Crystal & Symmetry & System & Functional & Remark & Result \\
\hline
SiC & - & Ga migration by the interstitial mechanism, 4H, charge +1 & HSE06 & this method missed its lab check & migration barrier (within the (0 0 1) plane) 1.79 eV \\
corundum Al2O3 & R-3c, no. 167 & migration of the tin interstitial, net charge +4 & HSE06 & 1 of the search's elastic bands or relaxations gave no result, which could hide a lower path; In r2SCAN a form with the displaced host atom further from the guest, or the host further rearranged, lies up to 0.4 eV below the lowest compact form & migration barrier (in all three dimensions) 3.80 eV \\
HfO2 & P21/c & N migration by the vacancy mechanism, monoclinic, on O's site, paired with a vacancy of O, charge -1 & HSE06 & - & migration barrier (along [0 1 0]) 3.42 eV; top of the highest hop in which the guest moves 3.24 eV \\